Calculated properties

crystal & space group & functional & remark & resistivity at 300 K [μΩ cm] \\
\hline
Sn2NiBa & R-3m, #166 & GGA-PBEsol & - & 20 \\
PdMoTi2 & P4/mmm, #123 & r²SCAN & - & 21 \\
Pd3PtTi2 & Pmm2, #25 & GGA-PBEsol & - & 25 \\
AlPtLi2 & F-43m, #216 & r²SCAN & doubtful: two programs disagree under PBEsol & 7 \\